compound  space group  theory  ΔE (vs. Pmc21 phase) [meV per atom]
BaRuN3  C2/m  vdW-DF-cx  39.54